Computed values

PBE+D3(BJ) gives AsIn (remark: doubtful) a highest zone-center phonon frequency of the computed cell of 212.9 1/cm.
SevenNet-l3i5 (machine-learned potential) gives ordered CdTe0.75S0.25 in P-43m a highest zone-center phonon frequency of the computed cell of 220.3 1/cm.
SevenNet-l3i5+D3(BJ) (machine-learned potential) gives Mg3O4Pb in I4mm a highest zone-center phonon frequency of the computed cell of 588.4 1/cm.
MACE-MPA-0 (machine-learned potential) predicts that HfMg2O6Ti in R3m has a highest zone-center phonon frequency of the computed cell of 836.8 1/cm.
MACE-MPA-0 (machine-learned potential) gives Ca2Cu3O5 in Immm a highest zone-center phonon frequency of the computed cell of 556.2 1/cm.
PET-MAD-S 1.6 (machine-learned potential) predicts that ordered Al0.5Ga0.5Sb in P-4m2 has a highest zone-center phonon frequency of the computed cell of 322.0 1/cm and an energy of mixing ΔE_mix (reference states: GaSb and AlSb, both in space group F-43m) of 5.669 meV per atom.
DFT (PBE) gives ordered Mg0.75Zn0.25S in P-43m a highest zone-center phonon frequency of the computed cell of 332.5 1/cm and an energy of mixing ΔE_mix (reference states: ZnS and MgS, both in space group F-43m) of 8.740 meV per atom.
DFT-LDA gives an atomically thin sheet of Ge3PbS4 a highest zone-center phonon frequency of the computed cell of 351.0 1/cm.